Ba$_2$Br$_7$CsRb$_2$ (Imm2, #44) | DFT-HSE06 | computed smallest direct gap: 5.49 eV | computed fundamental gap including spin–orbit effects: 5.26 eV
AgAsCl$_6$K$_2$ (R$\bar{3}$, #148) | DFT-HSE06 | computed smallest direct gap: 3.38 eV | computed fundamental gap including spin–orbit effects: 2.43 eV
CaEuSe$_2$ (R$\bar{3}$m, #166) | DFT-HSE06 | computed smallest direct gap: 1.44 eV
AgGaSe$_4$Zn$_2$ (Pm, #6) | DFT-HSE06 | computed smallest direct gap: 0.56 eV | computed fundamental gap including spin–orbit effects: 0.53 eV | computed minimum direct band gap with spin-orbit coupling: 0.53 eV
TlCrRuO6 (P312) | DFT-HSE06 | computed smallest direct gap: 1.97 eV
K$_2$Sc$_2$Se$_6$Zr (C2/m, #12) | DFT-HSE06 | computed smallest direct gap: 2.57 eV | computed fundamental gap including spin–orbit effects: 1.69 eV | computed minimum direct band gap with spin-orbit coupling: 2.38 eV
HgRuBr6 (C2/m) | DFT-HSE06 | computed smallest direct gap: 1.57 eV
RaCuCmO$_2$(BO$_3$) (P4bm, #100) | DFT-HSE06 | computed smallest direct gap: 3.24 eV
cubic spinel GeO$_4$Zn$_2$ | DFT-HSE06 | computed smallest direct gap: 3.47 eV | computed fundamental gap including spin–orbit effects: 3.46 eV [experimental value: GeO4Zn2 (R-3): band gap 4.68 eV; GeO4Zn2 (willemite, R-3): band gap 4.6 eV]
BrMn$_2$O$_3$ (Pnma, #62) | r2SCAN+U | computed smallest direct gap: 0.79 eV
Al2(SO4)(OH)3Cl·6H2O (C2/c) | DFT-HSE06 | computed smallest direct gap: 7.35 eV | computed fundamental gap including spin–orbit effects: 7.35 eV
C$_6$H$_6$N$_4$O$_3$Pb (P2$_1$/c, #14) | r2SCAN+rVV10 | computed smallest direct gap: 2.36 eV | computed fundamental gap including spin–orbit effects: 2.31 eV
Ba6Te3SeS2 (C2/m) | DFT-HSE06 | computed smallest direct gap: 2.71 eV | computed fundamental gap including spin–orbit effects: 2.10 eV | computed minimum direct band gap with spin-orbit coupling: 2.55 eV
tetragonal NaO$_3$Ta (P4/mbm, #127) | DFT-r2SCAN | computed smallest direct gap: 3.20 eV | computed fundamental gap including spin–orbit effects: 2.68 eV [experimental value: NaO3Ta (orthorhombic, Pnma): band gap 4.1 eV (direct)]
BaS$_4$TlU (I4mm, #107) | r2SCAN+rVV10 | computed smallest direct gap: 1.14 eV | computed fundamental gap including spin–orbit effects: 0.77 eV
Ge$_3$S$_2$Se (P2$_1$/m, #11) | GW (G₀W₀@r2SCAN) | computed smallest direct gap: 1.39 eV | QP weight at the VBM: 0.76 | quasiparticle residue at the bottom of the conduction band: 0.78 | computed fundamental gap including spin–orbit effects: 1.00 eV | computed minimum direct band gap with spin-orbit coupling: 1.38 eV
CsEuS$_2$ (P6$_3$/mmc, #194) | DFT-HSE06 | computed smallest direct gap: 1.46 eV
In$_2$MgS$_4$ (R$\bar{3}$m, #166) | DFT-HSE06 | computed smallest direct gap: 2.03 eV | computed fundamental gap including spin–orbit effects: 2.00 eV
BiGaO$_6$Se (P$\bar{3}$1c, #163) | DFT-HSE06 | computed smallest direct gap: 3.53 eV | computed fundamental gap including spin–orbit effects: 2.72 eV | computed minimum direct band gap with spin-orbit coupling: 2.93 eV
F$_{10}$HMnPb$_2$ (P$\bar{1}$, #2) | DFT-HSE06 | computed smallest direct gap: 0.32 eV | computed fundamental gap including spin–orbit effects: 0.31 eV
ordered CaAs$_{0.5}$P$_{0.5}$ (P$\bar{6}$m2, #187) | r2SCAN+rVV10 | computed smallest direct gap: 0.39 eV
C$_{12}$H$_{20}$N$_2$O$_5$ (P$\bar{1}$, #2) | DFT-HSE06 | computed smallest direct gap: 2.39 eV | computed fundamental gap including spin–orbit effects: 2.36 eV
ThPoO (P4/nmm) | DFT-HSE06 | computed smallest direct gap: 1.13 eV | computed fundamental gap including spin–orbit effects: 0.33 eV | computed minimum direct band gap with spin-orbit coupling: 0.33 eV
B$_6$Ba$_7$O$_{18}$Pd (R$\bar{3}$, #148) | DFT-HSE06 | computed smallest direct gap: 3.01 eV | computed fundamental gap including spin–orbit effects: 3.01 eV
Cs5Br2Cl3 (C2/m) | DFT-HSE06 | computed smallest direct gap: 5.73 eV | computed fundamental gap including spin–orbit effects: 5.61 eV | computed minimum direct band gap with spin-orbit coupling: 5.61 eV
C$_{12}$H$_{14}$ClN$_3$ (P$\bar{1}$, #2) | DFT-HSE06 | computed smallest direct gap: 2.47 eV | computed fundamental gap including spin–orbit effects: 2.46 eV
AcNa$_3$Pm$_2$S$_6$ (C2/m, #12) | DFT-HSE06 (remark: 4f levels left out) | computed smallest direct gap: 3.49 eV | computed fundamental gap including spin–orbit effects: 3.20 eV | computed minimum direct band gap with spin-orbit coupling: 3.45 eV
AgBiCoF$_6$ (P$\bar{3}$1c, #163) | DFT-HSE06 | computed smallest direct gap: 4.31 eV | computed fundamental gap including spin–orbit effects: 3.62 eV
BrGdO$_4$W (P$\bar{1}$, #2) | DFT-HSE06 | computed smallest direct gap: 3.96 eV | computed fundamental gap including spin–orbit effects: 3.62 eV
BaGeHfO$_5$ (C2/c, #15) | DFT-HSE06 | computed smallest direct gap: 5.37 eV | computed fundamental gap including spin–orbit effects: 5.35 eV | computed minimum direct band gap with spin-orbit coupling: 5.36 eV
Bi$_3$NbO$_7$ (C222$_1$, #20) | DFT-HSE06 | computed smallest direct gap: 3.16 eV | computed fundamental gap including spin–orbit effects: 2.84 eV | computed minimum direct band gap with spin-orbit coupling: 2.97 eV
Ba$_2$CaN$_4$Os (Pmmn, #59) | DFT-HSE06 | computed smallest direct gap: 1.10 eV | computed fundamental gap including spin–orbit effects: 1.11 eV | computed minimum direct band gap with spin-orbit coupling: 1.18 eV